Computed values

A substitutional F impurity at the O site in Na₂HgO₂ in No. 139 was studied in r²SCAN with HSE06 band edges, where its E(0/1+) - E_VBM equals 1.50 eV, its donor ionization energy (0/1+) equals 1.46 eV, its acceptor ionization energy (1-/0) equals 2.34 eV and its E_CBM - E(1-/0) equals 0.61 eV.
Al on Si's site in thortveitite (Sc2Si2O7) in C2/m was studied in r²SCAN with HSE06 band edges, where its E(0/1+) - E_VBM equals 0.23 eV, its donor ionization energy (0/1+) equals 6.16 eV, its acceptor ionization energy (1-/0) equals 1.28 eV and its E_CBM - E(1-/0) equals 5.11 eV.
Within r²SCAN with HSE06 band edges, a vacant Ga site in GaNbO₄ in No. 12 is found to have an E(1+/2+) - E_VBM of 1.21 eV, an E_CBM - E(1+/2+) of 3.91 eV, an E(0/1+) - E_VBM of 1.88 eV and a donor ionization energy (0/1+) of 3.25 eV.
An interstitial H atom in cuprite (Cu₂O) was studied in DFT-HSE06 (remark: the host may rearrange around H_i(-1)), where its acceptor ionization energy (1-/0) equals 1.55 eV and its E_CBM - E(1-/0) equals 0.48 eV.
P vacancy in Zn2GeSiP4 in I-4 was studied in r²SCAN with HSE06 band edges, where its E(0/1+) - E_VBM equals 0.72 eV, its donor ionization energy (0/1+) equals 1.17 eV, its acceptor ionization energy (1-/0) equals 1.20 eV and its E_CBM - E(1-/0) equals 0.68 eV.
Within r²SCAN with HSE06 band edges, a vacant O site in BaSr₂AlO₄F in No. 140 is found to have an E(1+/2+) - E_VBM of 2.39 eV, an E_CBM - E(1+/2+) of 3.72 eV, an E(0/1+) - E_VBM of 3.35 eV, a donor ionization energy (0/1+) of 2.77 eV, an acceptor ionization energy (1-/0) of 5.93 eV and an E_CBM - E(1-/0) of 0.19 eV.
An Al-on-P antisite in Ca₃AlP₃ in No. 62 (Wyckoff position 4c at (0.04, 0.25, 0.35)) was studied in DD-RSH-CAM, where its E(1+/2+) - E_VBM equals 0.42 eV, its E_CBM - E(1+/2+) equals 1.32 eV, its E(0/1+) - E_VBM equals 0.62 eV, its donor ionization energy (0/1+) equals 1.12 eV, its acceptor ionization energy (1-/0) equals 1.06 eV and its E_CBM - E(1-/0) equals 0.67 eV.
Within DFT-HSE06, a substitutional vanadium impurity at the In site in BiInO₃ in No. 33 is found to have an E(3-/1-) - E_VBM of 3.76 eV, an E_CBM - E(3-/1-) of 0.41 eV, an E(4-/3-) - E_VBM of 4.03 eV and an E_CBM - E(4-/3-) of 0.15 eV.
N on S's site in La3CuGeS7 in P63 (site 6c at 0.11 0.59 0.73) was studied in DFT-HSE06 (remark: further charges may be stable), where its acceptor ionization energy (1-/0) equals 0.47 eV and its E_CBM - E(1-/0) equals 2.24 eV.
Within DFT-HSE06, a Bi-on-La antisite in LaBiO₄ in No. 15 (remark: further charges may be stable) is found to have an E(1+/2+) - E_VBM of 0.79 eV, an E_CBM - E(1+/2+) of 1.66 eV, an E(0/1+) - E_VBM of 0.88 eV and a donor ionization energy (0/1+) of 1.57 eV.
Within r²SCAN+rVV10 with HSE06 band edges, interstitial Cd in CdZnTe2 in Cm is found to have an E(1+/2+) - E_VBM of 0.72 eV, an E_CBM - E(1+/2+) of 1.12 eV, an E(0/1+) - E_VBM of 1.00 eV and a donor ionization energy (0/1+) of 0.84 eV.
Within r²SCAN with HSE06 band edges, a vacant O site in Sr(OH)₂ in No. 62 (Wyckoff position 4c at (0.37, 0.25, 0.87)) (remark: further charges may be stable) is found to have an E(0/2+) - E_VBM of 3.08 eV and an E_CBM - E(0/2+) of 2.84 eV.
A substitutional Ge impurity at the Al site in AlN was studied in DFT-r2SCAN, where its E(1-/1+) - E_VBM equals 4.16 eV.
Within DFT-HSE06, Be on Ga's site next to interstitial F in wurtzite GaN in P63mc (remark: Be_Ga–F_i can rearrange into a lower defect) is found to have an acceptor ionization energy (1-/0) of 1.61 eV, an E_CBM - E(1-/0) of 1.59 eV, an E(2-/1-) - E_VBM of 2.19 eV and an E_CBM - E(2-/1-) of 1.00 eV.
Within DFT-HSE06, Zn on Si's site next to interstitial Na in diamond cubic Si in Fd-3m is found to have an acceptor ionization energy (1-/0) of 0.28 eV and an E_CBM - E(1-/0) of 0.86 eV.
Within r²SCAN+rVV10 with HSE06 band edges, a Mg-on-Si antisite in Cu₂MgSiTe₄ in No. 121 is found to have an acceptor ionization energy (1-/0) of 0.12 eV, an E_CBM - E(1-/0) of 1.44 eV, an E(2-/1-) - E_VBM of 0.44 eV and an E_CBM - E(2-/1-) of 1.13 eV.
A substitutional Nd impurity at the Cd site in MgCd₃Te₄ in No. 215 was studied in r²SCAN+rVV10 with HSE06 band edges (remark: 4f levels left out), where its E(0/1+) - E_VBM equals 1.98 eV and its donor ionization energy (0/1+) equals 0.02 eV.
Within DFT-HSE06, a Cl-on-O antisite in ErBi₂O₄Cl in No. 123 (remark: 4f levels left out) is found to have an E(0/1+) - E_VBM of 2.45 eV and a donor ionization energy (0/1+) of 0.00 eV.
An interstitial H atom in orthorhombic Y₂TiO₅ was studied in DFT-HSE06, where its E(1-/1+) - E_VBM equals 3.76 eV and its E_CBM - E(1-/1+) equals 1.43 eV.
A vacant Zn site in BaZn(BO₃)F in No. 174 was studied in DFT-HSE06, where its E(2-/1-) - E_VBM equals 1.71 eV and its E_CBM - E(2-/1-) equals 3.76 eV.
Within DFT-HSE06, a substitutional C impurity at the O site in MgSe₂O₅ in No. 60 (Wyckoff position 4c at (0, 0.43, 0.25)) (remark: further charges may be stable) is found to have an E(1+/2+) - E_VBM of 1.19 eV, an E_CBM - E(1+/2+) of 3.21 eV, an E(0/1+) - E_VBM of 2.24 eV, a donor ionization energy (0/1+) of 2.16 eV, an E(2-/0) - E_VBM of 2.62 eV and an E_CBM - E(2-/0) of 1.77 eV.
A Rb self-interstitial in RbNaS in No. 129 was studied in DFT-HSE06, where its E(0/1+) - E_VBM equals 3.39 eV and its donor ionization energy (0/1+) equals 0.08 eV.
A substitutional Li impurity at the Mg site in MgCdTe₂ in No. 31 was studied in DD-RSH-CAM (remark: further charges may be stable), where its E(1-/1+) - E_VBM equals 0.44 eV and its E_CBM - E(1-/1+) equals 2.47 eV.
Within r²SCAN with HSE06 band edges, a vacant P site in CuPt-ordered Ga₂AsP in No. 160 (remark: further charges may be stable) is found to have an E(0/1+) - E_VBM of 0.60 eV, a donor ionization energy (0/1+) of 1.25 eV, an acceptor ionization energy (1-/0) of 0.70 eV, an E_CBM - E(1-/0) of 1.16 eV, an E(3-/1-) - E_VBM of 1.06 eV and an E_CBM - E(3-/1-) of 0.79 eV.